GGA-PBEsol gives CN3Zr4 (Pm-3m) (biaxially strained by -3% in the (001) plane) a density of states within about 0.2 eV of the Fermi level of 0.274 states/eV per atom and a mean in-plane stress, positive in tension of -23.04 GPa.
GGA-PBEsol predicts that C2N3Nb4Zr (P-6m2) has a density of states within about 0.2 eV of the Fermi level of 0.537 states/eV per atom.
r2SCAN+rVV10 gives AsGa2N (P3m1) (using the Ga2NP cell parameters) a density of states within about 0.2 eV of the Fermi level of 0.062 states/eV per atom.
GGA-PBEsol predicts that ReTa2WZr2 (C2/m) has a density of states within about 0.2 eV of the Fermi level of 0.613 states/eV per atom, a shear modulus (Hill average) of 77.99 GPa and a Young's modulus (Hill average) of 207.6 GPa.
PW91 predicts that C15 HfZn2 has a density of states within about 0.2 eV of the Fermi level of 1.127 states/eV per atom.
optB88-vdW predicts that tungsten pentoxide (W2O5) (Cmmm) (biaxially strained by +1% in the (001) plane) has a density of states within about 0.2 eV of the Fermi level of 0.271 states/eV per atom, an energy relative to the unstrained cell of 4.144 meV/atom and a mean in-plane stress, positive in tension of 4.841 GPa.
GGA-PBE predicts that As5B3In2 (Fmm2) (at 0.5 GPa) has a density of states within about 0.2 eV of the Fermi level of 0.373 states/eV per atom.
DFT-LDA gives NiCu5Al2 (R-3m) (-1% biaxial strain in the (11-20) plane) a density of states within about 0.2 eV of the Fermi level of 0.310 states/eV per atom.
GGA-PBEsol gives antiperovskite Mn3NPd (Pm-3m) (remark: not the ground state) a density of states within about 0.2 eV of the Fermi level of 0.870 states/eV per atom, a spin polarisation near the Fermi level of 5.04 %, a largest spin moment on one atom of 2.768 μB, a Drude plasma energy (mean over directions) of 3.891 eV and a resistivity times mean free path, ρλ (mean over directions) of 10.94 10⁻¹⁶ Ω m².
GGA-PBEsol predicts that TiTaSiGe (Pmmm) (+2% biaxial strain in the (001) plane, other dimensions held) has a density of states within about 0.2 eV of the Fermi level of 0.488 states/eV per atom, an energy relative to the unstrained cell of 11.75 meV/atom and a mean in-plane stress, positive in tension of 5.986 GPa.
LDA+SOC predicts that NiW (P4/mmm) (biaxially strained by +1.6% in the (001) plane) has a density of states within about 0.2 eV of the Fermi level of 0.868 states/eV per atom and a mean Fermi velocity of 4.006 10⁵ m/s.
BLYP gives ordered Sn0.125Si0.875 (P3m1) a density of states within about 0.2 eV of the Fermi level of 0.073 states/eV per atom.
AM05 predicts that AsBInSb (Pmm2) has a density of states within about 0.2 eV of the Fermi level of 0.479 states/eV per atom and a mean Fermi velocity of 6.596 10⁵ m/s.
r²SCAN gives AsIn2P2Sc (P-6m2) (at 4.5 GPa) a density of states within about 0.2 eV of the Fermi level of 0.152 states/eV per atom.
DFT-LDA gives ReRh2Si2Y (Cmmm) a density of states within about 0.2 eV of the Fermi level of 0.697 states/eV per atom.
revTPSS gives Ti5C2N3 (I4/mmm) (+1% biaxial strain in the (110) plane) a density of states within about 0.2 eV of the Fermi level of 0.334 states/eV per atom.
GGA-PBEsol predicts that CuIn (P-3m1) has a density of states within about 0.2 eV of the Fermi level of 0.356 states/eV per atom.
GGA-PBEsol predicts that CdCuO2 (P3m1) (+0.8% [0001] uniaxial strain) (remark: doubtful) has a density of states within about 0.2 eV of the Fermi level of 0.633 states/eV per atom and a largest spin moment on one atom of 0.461 μB.
GGA-PBE gives CuGaSSe (P3m1) (-0.75% [0001] uniaxial strain) a density of states within about 0.2 eV of the Fermi level of 0.284 states/eV per atom, a mean Fermi velocity of 2.461 10⁵ m/s, an energy relative to the unstrained cell of 0.380 meV/atom and a uniaxial stress, positive in tension of -0.715 GPa.
RPBE gives AsBGaSb (Pmm2) (remark: doubtful) a density of states within about 0.2 eV of the Fermi level of 0.049 states/eV per atom.
GGA-PBEsol gives CuNi2Sn (Ama2) (biaxially strained by +1.2% in the (001) plane) a density of states within about 0.2 eV of the Fermi level of 0.592 states/eV per atom, an energy relative to the unstrained cell of 3.044 meV/atom and a mean in-plane stress, positive in tension of 3.110 GPa.
DFT-LDA gives Cu5In4Sn (Cm) a density of states within about 0.2 eV of the Fermi level of 0.298 states/eV per atom.
PBE+SOC gives omega-titanium a density of states within about 0.2 eV of the Fermi level of 0.917 states/eV per atom and a mean Fermi velocity of 2.448 10⁵ m/s.
GGA-PBEsol gives NbSi4TiZr2 (Pmmm) a density of states within about 0.2 eV of the Fermi level of 0.533 states/eV per atom.
GGA-PBE gives Ag2Ta (I4/mmm) (at 9 GPa) a density of states within about 0.2 eV of the Fermi level of 0.631 states/eV per atom and a mean Fermi velocity of 6.312 10⁵ m/s.
DFT-LDA gives HfTi3Al2C2 (P3m1) a density of states within about 0.2 eV of the Fermi level of 0.354 states/eV per atom.
r2SCAN+rVV10 gives PbS3V (P6_3/mmc) a density of states within about 0.2 eV of the Fermi level of 0.689 states/eV per atom, a spin polarisation near the Fermi level of 81.03 % and a largest spin moment on one atom of 0.863 μB.
BLYP predicts that CoHfSi4 (Amm2) (at 4 GPa) has a density of states within about 0.2 eV of the Fermi level of 0.501 states/eV per atom.
WC gives SnC (R-3m) a density of states within about 0.2 eV of the Fermi level of 0.141 states/eV per atom.
DFT-LDA gives Au2AgIn2 (P3m1) (+3% biaxial strain in the (0001) plane) (remark: doubtful) a density of states within about 0.2 eV of the Fermi level of 0.368 states/eV per atom.
GGA-PBEsol predicts that NbO4W (Cmmm) (+0.75% [100] uniaxial strain) has a density of states within about 0.2 eV of the Fermi level of 0.475 states/eV per atom, an energy relative to the unstrained cell of 1.157 meV/atom and a uniaxial stress, positive in tension of 4.586 GPa.
GGA-PBEsol gives AgTa3 (Pm-3n) a density of states within about 0.2 eV of the Fermi level of 1.469 states/eV per atom.